Calculated properties

triclinic CrAlLa3Se7 in P1, triclinic, T = 300 K by r²SCAN+rVV10 → size of cubic forces relative to harmonic forces in per cent for classical thermal motion 18, 100 × τ_4ph⁻¹/τ_total⁻¹ for heat-carrying modes 10, percentage of lattice thermal conductivity from wave-like tunnelling 36
orthorhombic WScO4 in Cmmm, orthorhombic, T = 300 K by r²SCAN+U → size of cubic forces relative to harmonic forces in per cent for classical thermal motion 15, 100 × τ_4ph⁻¹/τ_total⁻¹ for heat-carrying modes 5, percentage of lattice thermal conductivity from wave-like tunnelling 2
rhombohedral InLaBa3Se6 in R-3c, rhombohedral, T = 600 K by r²SCAN+rVV10 → size of cubic forces relative to harmonic forces in per cent for classical thermal motion 27, 100 × τ_4ph⁻¹/τ_total⁻¹ for heat-carrying modes 10, percentage of lattice thermal conductivity from wave-like tunnelling 32
monoclinic FeSr2SbO6 in P21/c, monoclinic, T = 300 K by r²SCAN+U → size of cubic forces relative to harmonic forces in per cent for classical thermal motion 15, 100 × τ_4ph⁻¹/τ_total⁻¹ for heat-carrying modes 16, percentage of lattice thermal conductivity from wave-like tunnelling 20
orthorhombic Al3O3N in Pnma, orthorhombic, T = 600 K by r²SCAN → size of cubic forces relative to harmonic forces in per cent for classical thermal motion 16, 100 × τ_4ph⁻¹/τ_total⁻¹ for heat-carrying modes 6, percentage of lattice thermal conductivity from wave-like tunnelling 8
orthorhombic GaCa3P3 in Cmce, orthorhombic, T = 600 K by r²SCAN → size of cubic forces relative to harmonic forces in per cent for classical thermal motion 27, 100 × τ_4ph⁻¹/τ_total⁻¹ for heat-carrying modes 11, percentage of lattice thermal conductivity from wave-like tunnelling 27
gamma-In2Se3 in P61, hexagonal, T = 300 K by r²SCAN+rVV10 → size of cubic forces relative to harmonic forces in per cent for classical thermal motion 20, 100 × τ_4ph⁻¹/τ_total⁻¹ for heat-carrying modes 8, percentage of lattice thermal conductivity from wave-like tunnelling 12
dolomite-type MgSnB2O6, T = 600 K by r²SCAN → size of cubic forces relative to harmonic forces in per cent for classical thermal motion 18, 100 × τ_4ph⁻¹/τ_total⁻¹ for heat-carrying modes 7, percentage of lattice thermal conductivity from wave-like tunnelling 6
cubic GaIrRuTi in F-43m, cubic, T = 300 K by r²SCAN → size of cubic forces relative to harmonic forces in per cent for classical thermal motion 11, 100 × τ_4ph⁻¹/τ_total⁻¹ for heat-carrying modes 5, percentage of lattice thermal conductivity from wave-like tunnelling 0.00
hexagonal ScTlS2 in P63/mmc, hexagonal, T = 300 K by r²SCAN → size of cubic forces relative to harmonic forces in per cent for classical thermal motion 19, 100 × τ_4ph⁻¹/τ_total⁻¹ for heat-carrying modes 25, percentage of lattice thermal conductivity from wave-like tunnelling 6
CrVO4-type VFeO4, T = 600 K by r²SCAN+U → size of cubic forces relative to harmonic forces in per cent for classical thermal motion 21, 100 × τ_4ph⁻¹/τ_total⁻¹ for heat-carrying modes 10, percentage of lattice thermal conductivity from wave-like tunnelling 11
dreyerite (VBiO4), T = 300 K by r²SCAN → size of cubic forces relative to harmonic forces in per cent for classical thermal motion 14, 100 × τ_4ph⁻¹/τ_total⁻¹ for heat-carrying modes 20, percentage of lattice thermal conductivity from wave-like tunnelling 24
tetragonal FeMnS2 in P-4m2, tetragonal, T = 300 K by r²SCAN+rVV10 → size of cubic forces relative to harmonic forces in per cent for classical thermal motion 21, 100 × τ_4ph⁻¹/τ_total⁻¹ for heat-carrying modes 18, percentage of lattice thermal conductivity from wave-like tunnelling 1
tetragonal AlFeSr2O6 in P4/mmm, tetragonal, T = 300 K by r²SCAN+U → size of cubic forces relative to harmonic forces in per cent for classical thermal motion 16, 100 × τ_4ph⁻¹/τ_total⁻¹ for heat-carrying modes 7, percentage of lattice thermal conductivity from wave-like tunnelling 8
pseudowollastonite-type SrSiO3, T = 300 K by r²SCAN → size of cubic forces relative to harmonic forces in per cent for classical thermal motion 14, 100 × τ_4ph⁻¹/τ_total⁻¹ for heat-carrying modes 8, percentage of lattice thermal conductivity from wave-like tunnelling 11
LiCu2AsS4 in I-42m, at 300 K by r²SCAN → size of cubic forces relative to harmonic forces in per cent for classical thermal motion 23, 100 × τ_4ph⁻¹/τ_total⁻¹ for heat-carrying modes 14, percentage of lattice thermal conductivity from wave-like tunnelling 3
melilite-type Be2Gd2GeO7, T = 300 K by r²SCAN → size of cubic forces relative to harmonic forces in per cent for classical thermal motion 15, 100 × τ_4ph⁻¹/τ_total⁻¹ for heat-carrying modes 6, percentage of lattice thermal conductivity from wave-like tunnelling 7
tetragonal GaAgSiSe4 in I-4, tetragonal, T = 300 K by r²SCAN+rVV10 → size of cubic forces relative to harmonic forces in per cent for classical thermal motion 18, 100 × τ_4ph⁻¹/τ_total⁻¹ for heat-carrying modes 16, percentage of lattice thermal conductivity from wave-like tunnelling 4
BaSr4Te5 in I4/mmm, at 600 K by r²SCAN+rVV10 → size of cubic forces relative to harmonic forces in per cent for classical thermal motion 28, 100 × τ_4ph⁻¹/τ_total⁻¹ for heat-carrying modes 23, percentage of lattice thermal conductivity from wave-like tunnelling 7
monoclinic ScNa4SbO6 in C2, monoclinic, T = 300 K by r²SCAN → size of cubic forces relative to harmonic forces in per cent for classical thermal motion 17, 100 × τ_4ph⁻¹/τ_total⁻¹ for heat-carrying modes 14, percentage of lattice thermal conductivity from wave-like tunnelling 6
orthorhombic ZnLa2O4 in Pnma, orthorhombic, T = 300 K by r²SCAN → size of cubic forces relative to harmonic forces in per cent for classical thermal motion 17, 100 × τ_4ph⁻¹/τ_total⁻¹ for heat-carrying modes 7, percentage of lattice thermal conductivity from wave-like tunnelling 10
TlRe3Se4Cl2 in P-1, at 600 K by r²SCAN+rVV10 → size of cubic forces relative to harmonic forces in per cent for classical thermal motion 18, 100 × τ_4ph⁻¹/τ_total⁻¹ for heat-carrying modes 28, percentage of lattice thermal conductivity from wave-like tunnelling 38
wurtzite AlP in P63mc, hexagonal, T = 300 K by r²SCAN → size of cubic forces relative to harmonic forces in per cent for classical thermal motion 16, 100 × τ_4ph⁻¹/τ_total⁻¹ for heat-carrying modes 9, percentage of lattice thermal conductivity from wave-like tunnelling 0.00
orthorhombic AlF3 in Cmcm, orthorhombic, T = 600 K by r²SCAN → size of cubic forces relative to harmonic forces in per cent for classical thermal motion 20, 100 × τ_4ph⁻¹/τ_total⁻¹ for heat-carrying modes 15, percentage of lattice thermal conductivity from wave-like tunnelling 22